Computed values

formula; space group; system; method; remark; result
NaNbO3; R3c; N substituting for O, 8.33% N; GGA-PBE; -; "net spin magnetisation per cell 1 Bohr magnetons; maximum atom-resolved spin moment 0.468 Bohr magnetons"
high-temperature tetragonal NbPO₅; -; Zr incorporated on the Nb sublattice, substitution level 1/4; GGA-PBEsol; -; "net spin magnetisation per cell 0.925 Bohr magnetons; maximum atom-resolved spin moment 0.284 Bohr magnetons"
rhombohedral GaN; R3̄m; neutral N self-interstitial, supercell of 28 atoms; GGA-PBE; -; "net spin magnetisation per cell 0.971 Bohr magnetons; maximum atom-resolved spin moment 0.324 Bohr magnetons"
orthorhombic NbTaAl₂O₈; Pnc2; neutral Al antisite on the Nb site, supercell of 48 atoms; r²SCAN; -; "net spin magnetisation per cell 2 Bohr magnetons; maximum atom-resolved spin moment 0.583 Bohr magnetons"
orthorhombic GaInCdO₄; Imma; neutral Cd antisite on the In site, supercell of 28 atoms; GGA-PBEsol; doubtful: a missing or small moment may come from starting with too little spin, or none; "net spin magnetisation per cell 0.000 Bohr magnetons; maximum atom-resolved spin moment 0.000 Bohr magnetons"
monoclinic YLa₅O₉; Cm; P incorporated on the O sublattice (site 1 of 9), substitution level 1/18; GGA-PBE; -; "net spin magnetisation per cell 1 Bohr magnetons; maximum atom-resolved spin moment 0.715 Bohr magnetons"
monoclinic NbTaY₂O₈; C2; Br incorporated on the O sublattice (site 1 of 4), substitution level 1/16; GGA-PBEsol; -; "net spin magnetisation per cell 1 Bohr magnetons; maximum atom-resolved spin moment 0.270 Bohr magnetons"
trigonal AlBaSiH; P3m1; Zn incorporated on the Al sublattice, ε_biaxial = +0.5%, strain plane (0001) in the ordered-cell basis, doping level 1/9; PBEsol+D3(BJ); doubtful; "net spin magnetisation per cell 0.002 Bohr magnetons; maximum atom-resolved spin moment 0.000 Bohr magnetons"
monoclinic Cu₂Na₂TeO₆; C2/m; neutral Te antisite on the Cu site, supercell of 33 atoms; r2SCAN+rVV10; doubtful: the moment doesn't fit the electron count, so bands are partly filled on this k-mesh; "net spin magnetisation per cell 0.571 Bohr magnetons; maximum atom-resolved spin moment 0.591 Bohr magnetons"
Mg2Cd2Se3Te; P3m1; neutral Mg vacancy (next to 4 Se), 32-atom cell; r2SCAN+D4; doubtful: the moment doesn't fit the electron count, so bands are partly filled on this k-mesh; "net spin magnetisation per cell 1.591 Bohr magnetons; maximum atom-resolved spin moment 0.240 Bohr magnetons"
In2Ga3P5; R3m; Hg substituting for In (site 2 of 2), 25% Hg; optB86b-vdW; doubtful; "net spin magnetisation per cell 0.496 Bohr magnetons; maximum atom-resolved spin moment 0.176 Bohr magnetons"
tetragonal AlZn₂CuSe₄; I4̄2m; Cd incorporated on the Al sublattice, substitution level 1/4; PBEsol+D3(BJ); doubtful; "net spin magnetisation per cell 0.070 Bohr magnetons; maximum atom-resolved spin moment 0.013 Bohr magnetons"
C15 Co₂Ta; Fd3̄m; Ni incorporated on the Co sublattice, substitution level 1/16; GGA-PBE; doubtful; net spin magnetisation per cell 4.595 Bohr magnetons
trigonal Ga₆PAs₅; P3m1; neutral As vacancy defect (site 3 of 5), supercell of 36 atoms; r2SCAN+D3(BJ); doubtful; "net spin magnetisation per cell 0.500 Bohr magnetons; maximum atom-resolved spin moment 0.052 Bohr magnetons"
BiSb3Se3Te3; Cm; neutral Sb vacancy (site 2 of 3), 30-atom cell; rev-vdW-DF2; doubtful: the moment doesn't fit the electron count, so bands are partly filled on this k-mesh; "net spin magnetisation per cell 0.768 Bohr magnetons; maximum atom-resolved spin moment 0.061 Bohr magnetons"
rhombohedral ScNaO₂; R3̄m; Zn incorporated on the Na sublattice, +4.5% biaxial strain in the (0001) plane, 1/7 doping; GGA-PBEsol; -; "net spin magnetisation per cell 0.925 Bohr magnetons; maximum atom-resolved spin moment 0.300 Bohr magnetons"
Ge5Si; P-3m1; In substituting for Ge (site 3 of 5), 10% In; BLYP; doubtful; "net spin magnetisation per cell 0.114 Bohr magnetons; maximum atom-resolved spin moment 0.029 Bohr magnetons"
cubic NiVSi; F4̄3m; neutral vanadium antisite on the Ni site, supercell of 24 atoms; WC; -; "net spin magnetisation per cell 2.741 Bohr magnetons; maximum atom-resolved spin moment 0.658 Bohr magnetons"
rhombohedral AlGaSb₂; R3m; neutral Sb vacancy defect (next to 3 Al and 1 Ga), supercell of 28 atoms; HSEsol; -; "net spin magnetisation per cell 1 Bohr magnetons; maximum atom-resolved spin moment 0.155 Bohr magnetons"
ScSbTe₃; -; Pb incorporated on the Sc sublattice in a sheet, substitution level 1/4; GGA-PBE; doubtful; "net spin magnetisation per cell 0.312 Bohr magnetons; maximum atom-resolved spin moment 0.053 Bohr magnetons"
orthorhombic Al₄PAs₃; Amm2; neutral Al vacancy defect (next to 3 As and 1 P), supercell of 32 atoms; GGA-PBEsol; doubtful; "net spin magnetisation per cell 0.347 Bohr magnetons; maximum atom-resolved spin moment 0.079 Bohr magnetons"
rhombohedral ZnMgO₂; R3̄m; neutral Mg vacancy defect, +2.4% biaxial strain in the (0001) plane (cubic {111}), 28-atom supercell; PBE+D3(BJ); -; "net spin magnetisation per cell 2 Bohr magnetons; maximum atom-resolved spin moment 0.202 Bohr magnetons"
rhombohedral Al₂GaInO₆; R3; N incorporated on the O sublattice (3-fold site), 16.7% N doping; GGA-PBEsol; -; "net spin magnetisation per cell 1 Bohr magnetons; maximum atom-resolved spin moment 0.271 Bohr magnetons"
rhombohedral Ga₃InS₆; R3; neutral In self-interstitial, supercell of 30 atoms; r²SCAN; doubtful; "net spin magnetisation per cell 0.375 Bohr magnetons; maximum atom-resolved spin moment 0.040 Bohr magnetons"
α-Si₃N₄; -; Al incorporated on the Si sublattice (site 2 of 2), substitution level 1/12; GGA-PBE; doubtful; "net spin magnetisation per cell 0.487 Bohr magnetons; maximum atom-resolved spin moment 0.060 Bohr magnetons"
rhombohedral Al₃GaO₆; R3; Ge incorporated on the Ga sublattice, substitution level 1/4; GGA-PBEsol; -; "net spin magnetisation per cell 0.975 Bohr magnetons; maximum atom-resolved spin moment 0.252 Bohr magnetons"
trigonal Pb₆SeTe₅; P3̄m1; Sb incorporated on the Pb sublattice (site 3 of 3), substitution level 1/18; r²SCAN; doubtful: the moment doesn't fit the electron count, so bands are partly filled on this k-mesh; "net spin magnetisation per cell 0.590 Bohr magnetons; maximum atom-resolved spin moment 0.087 Bohr magnetons"
trigonal PtSnS₂Se₂; P3m1; P incorporated on the S sublattice (next to 3 Pt), substitution level 1/8; revTPSS; doubtful: the moment doesn't fit the electron count, so bands are partly filled on this k-mesh; "net spin magnetisation per cell 0.667 Bohr magnetons; maximum atom-resolved spin moment 0.097 Bohr magnetons"
monoclinic Al₂GaN₃; Cm; neutral N vacancy defect (site 3 of 6), supercell of 36 atoms; GGA-PBEsol; doubtful: the moment doesn't fit the electron count, so bands are partly filled on this k-mesh; "net spin magnetisation per cell 0.686 Bohr magnetons; maximum atom-resolved spin moment 0.121 Bohr magnetons"
ReO3-type WO₃; -; N incorporated on the O sublattice, 16.7% N doping; r²SCAN; -; net spin magnetisation per cell 1 Bohr magnetons
layered hexagonal AlN; -; O incorporated on the N sublattice, substitution level 1/24; SCAN; doubtful; "net spin magnetisation per cell 0.259 Bohr magnetons; maximum atom-resolved spin moment 0.007 Bohr magnetons"
GaAlP2; R3m; neutral Al-on-P antisite (next to 3 Ga and 1 P), 28-atom cell; r²SCAN; -; "net spin magnetisation per cell 1.999 Bohr magnetons; maximum atom-resolved spin moment 0.139 Bohr magnetons"